Calculated properties

r²SCAN run on Ba2Bi2O5 in P21/c finished: ρ = 7.56 g/cm^3, energy relative to the most stable decomposition products = -21 meV atom⁻¹, crystal binding energy relative to isolated atoms = 4.63 eV atom⁻¹
r2SCAN+rVV10 run on MoSn2(20-21) slab in P6222 finished: WF = 4.42 eV
r²SCAN run on BaBiBS4 in C2/m finished: ρ = 4.50 g/cm^3, energy relative to the most stable decomposition products = -4 meV atom⁻¹, crystal binding energy relative to isolated atoms = 4.28 eV atom⁻¹
r²SCAN run on LiTi4N5 in C2/m finished: shear modulus μ = 189 GPa, Young modulus = 454 GPa
r²SCAN run on gamma-zinc phosphate finished: calculated bandgap = 4.30 eV
r2SCAN+U run on CrVO4-type vanadium(III) phosphate in Cmcm finished: bulk modulus B = 119 GPa
r²SCAN run on Zr2Ru3Ga9 in Cmcm finished: formation enthalpy = -0.51 eV atom⁻¹
r2SCAN+rVV10 run on Pt3Te8 in R-3 finished: ρ = 9.66 g/cm^3, energy relative to the most stable decomposition products = 84 meV atom⁻¹, crystal binding energy relative to isolated atoms = 3.76 eV atom⁻¹, electronic DOS g(EF) = 0.51 per eV per atom
r2SCAN's bands fitted to HSE06's (with spin-orbit coupling) run on Ag2ZnSiO4 in Pc finished: band gap used in the calculation (HSE06 with spin-orbit coupling) = 2.18 eV
r2SCAN+U run on stranskiite (CuZn2(AsO4)2) finished: shear modulus μ = 39 GPa, Young modulus = 103 GPa
r²SCAN run on chalcopyrite zinc germanium arsenide in I-42d finished: magnetic moment = 0.00 Bohr magnetons per atom
r2SCAN+rVV10 run on Ge2Te3(0001) slab in P-31m finished: WF = 5.07 eV
Boltzmann equation in r2SCAN+U run on Li4Fe(P3O9)2·4H2O in P-1 finished: relative contribution of phonon coherences to the lattice thermal conductivity at 300 K (BTE, r2SCAN+U) = 30.47 %, mean phonon Γ/ω (r2SCAN+U, 300 K) = 4.9 %
the Bethe-Salpeter equation for an X-ray absorption spectrum (on r2SCAN's bands) run on Ba5Ti2N6 in P-1 (remark: at one of N's 6 sites) finished: N K-edge XANES first-peak cross section (BSE) = 1.81 Mb
r²SCAN run on Al2GeTe in I-42d finished: EPC constant λ at a p-type doping level of 0.1 holes/atom (r2SCAN) = 0.60, Allen–Dynes log-average phonon frequency (0.1 holes/atom, r2SCAN) = 12.0 meV, r2SCAN superconducting transition temperature from anisotropic theory with 0.1 holes per atom = 2.6 K, SC transition temperature (r2SCAN, hole-doped, 0.1 h⁺/atom) = 2.6 K
r²SCAN run on Ti5GeSi2 in I4/mcm, (211) surface finished: WF = 4.04 eV
r2SCANh run on ZnGaPS in R3m (remark: without LO-TO splitting) finished: top zone-centre optical mode = 385 cm^-1
r²SCAN run on Sc3ZrO in P4/mmm finished: width of the hyperbolic energy window = 0.00 eV, chroma √(a*² + b*²) = 5, CIE 1976 lightness (L*) = 74, a* value = 5, b* component in CIE L*a*b* color space = 1, smallest principal plasma frequency ħω_p = 2.25 eV
r²SCAN run on Ba5AlI4 in I4/m finished: magnetic moment = 0.00 Bohr magnetons per atom
r²SCAN run on PrMgPt in P-62m (remark: 4f moments left out) finished: magnetic moment = 0.00 Bohr magnetons per atom
r²SCAN run on CuPt-ordered InSb0.5As0.5 in R3m finished: formation enthalpy = -0.29 eV atom⁻¹
Boltzmann equation in r2SCAN+rVV10 run on chalcopyrite cadmium tin arsenide in I-42d (remark: without scattering by electrons) finished: κph anisotropy ratio (max/min, 300 K, r2SCAN-BTE) = 1.00, lattice thermal conductivity along the least conductive direction at 300 K (BTE, r2SCAN) = 7.97 W m-1 K-1, κl,avg (300 K, phonon BTE, r2SCAN) = 7.97 W m-1 K-1, orientationally averaged lattice contribution to the thermal conductivity for a crystallite size of 20 nm at 300 K (vdW-corrected r2SCAN) = 1.67 W m-1 K-1 [observed: thermal conductivity = 4 W/(m K) (chalcopyrite, 300 K)]
r2SCAN+rVV10 run on Gd2ReC2 in Pnma finished: atomic volume = 16.9 A^3/atom
r²SCAN run on ScHfZr4Ge4 in P4/m finished: bulk modulus B = 126 GPa
r2SCAN with independent particles and HSE06's gap, where absorption reaches 1 per μm run on AgZn2InTe4 in I-4 finished: threshold energy hν for an absorption coefficient of 1 per micron = 1.50 eV
r2SCAN+rVV10 run on RbSrNb2O6 in P4/mmm finished: shear modulus μ = 114 GPa, Young modulus = 286 GPa
r²SCAN run on V2AlB6(0001) slab in P6/mmm finished: γ_surf = 1.44 J m-2
r2SCAN+D4 run on Li2SiSe3 in Cmc21 finished: bulk modulus B = 34 GPa
r2SCAN+U run on scheelite-type sodium cerium molybdate in I-4 finished: bulk modulus B = 72 GPa
r2SCAN+rVV10 run on Ag2CuAsTe4 in I-4 finished: magnetic moment = 0.00 Bohr magnetons per atom
r²SCAN run on In2AlN3 in Cm finished: formation enthalpy = -0.52 eV atom⁻¹
r²SCAN run on Hf3C2O(001) slab in Immm finished: WF = 2.00 eV